DFT results

Task: estimate the r2SCAN result for the (001) surface of Ba3Fe2PtO9 in C2/m (ending in Fe2PtO6 over Ba3O3 and, on the other side, ending in Ba3O3 over Fe2PtO6).
Answer: mean surface energy 1.03 J/m² and mean tensile surface stress averaged over directions 1.5 N/m

Task: estimate the r2SCAN result for the (100) surface of CaYAu2Ga4 in Amm2 (ending in CaAu over Ga and, on the other side, ending in Ga over Ga and YAu).
Answer: mean surface energy 1.18 J/m² and mean tensile surface stress averaged over directions 0.4 N/m

Q: What does r2SCAN give for a (10-11) slab of BaV$_{6}$O$_{11}$ in P6$_{3}$/mmc (half a layer of O termination above V, BaO$_{2}$ and 3 V and, on the other side, O termination above half a layer of O and V)?
A: The mean surface energy is 1.33 J/m² and the mean tensile surface stress averaged over directions is 0.1 N/m.

Task: estimate the r2SCAN result for a (011) slab of NaAg$_{3}$O$_{2}$ in Ibam (half a layer of Na termination above O).
Answer: mean surface energy 0.87 J/m², empty surface states below conduction bottom 0.47 eV and mean tensile surface stress averaged over directions 1.0 N/m

Q: What does r2SCAN+rVV10 give for a (001) slab of Ba$_{5}$Bi$_{3}$O in I4/mcm (1.5 Ba (out of 2 Ba) termination above BiO and, on the other side, 0.5 Ba (out of 2 Ba) termination above BaBi$_{2}$)?
A: The mean surface energy is 0.77 J/m² and the mean tensile surface stress averaged over directions is 0.6 N/m.

Q: What does r2SCAN give for a (0001) slab of alpha-CaGe$_{2}$ (half a layer of Ca termination above Ge)?
A: The mean surface energy is 1.03 J/m² and the mean tensile surface stress averaged over directions is 0.2 N/m.

Task: estimate the r2SCAN result for a (101) slab of Y$_{4}$CN in Imma (3 Y termination above Y and, on the other side, N termination above 3 Y).
Answer: mean surface energy 1.24 J/m² and mean tensile surface stress averaged over directions 0.2 N/m

Task: estimate the r2SCAN result for a (100) slab of Zr$_{4}$CN$_{3}$ in Pm-3m (Zr$_{2}$N$_{2}$ termination above Zr$_{2}$CN and, on the other side, Zr$_{2}$CN termination above Zr$_{2}$N$_{2}$).
Answer: mean surface energy 1.58 J/m² and mean tensile surface stress averaged over directions 3.3 N/m

Q: What does r2SCAN+rVV10 give for a (101) slab of AgCuAl$_{2}$Te$_{4}$ in I-4 (Ag termination above Te and, on the other side, Te termination above Al)?
A: The mean surface energy is 0.51 J/m² and the mean tensile surface stress averaged over directions is 0.1 N/m.

Q: What does r2SCAN give for a (10-10) slab of Fe$_{2}$Al in P-3m1 (Al termination above Fe and, on the other side, Fe termination above Fe)?
A: The mean surface energy is 2.36 J/m² and the mean tensile surface stress averaged over directions is 2.4 N/m.

Task: estimate the r2SCAN result for a (001) slab of Mn$_{3}$Co$_{4}$Si in I4/mmm (MnSi termination above 2 Co and, on the other side, 2 Co termination above 2 Mn).
Answer: mean surface energy 2.29 J/m² and mean tensile surface stress averaged over directions 2.1 N/m

Q: What does r2SCAN give for the (101) face of Sc3AgN in I4/mcm (terminated by Sc over ScAg and, on the other side, terminated by N over Sc)?
A: The mean surface energy is 1.90 J/m² and the mean tensile surface stress averaged over directions is -0.4 N/m.

Task: estimate the r2SCAN result for a (100) slab of Ni$_{2}$NbAl in Fm-3m (2 Ni termination above NbAl and, on the other side, NbAl termination above 2 Ni).
Answer: mean surface energy 2.60 J/m² and mean tensile surface stress averaged over directions 3.0 N/m

Q: What does r2SCAN give for a (111) slab of thiospinel CuZr$_{2}$S$_{4}$ (Zr termination above Cu and, on the other side, Cu termination above 4 S)?
A: The mean surface energy is 0.84 J/m² and the mean tensile surface stress averaged over directions is -1.1 N/m.

Task: estimate the r2SCAN result for a (110) slab of tetragonal perovskite SrZrO$_{3}$ (Sr$_{2}$O$_{2}$ termination above O and, on the other side, O termination above Zr$_{2}$O$_{2}$).
Answer: mean surface energy 1.21 J/m², filled surface states above valence top 0.70 eV, empty surface states below conduction bottom 0.32 eV and mean tensile surface stress averaged over directions 1.0 N/m

Q: What does r2SCAN give for a (110) slab of YCr$_{2}$Al$_{20}$ in Fd-3m (CrAl termination above 2 Al and, on the other side, 2 Al termination above 5 Al)?
A: The mean surface energy is 1.14 J/m² and the mean tensile surface stress averaged over directions is 2.4 N/m.